According to MACE-MPA-0 (machine-learned potential), PdPtSe4 (P21/c) (remark: doubtful: the cell and its end members may not have kept one structure) has an E_mix (ref. PdSe2 and PtSe2, both Pbca) of -3.095 meV/atom.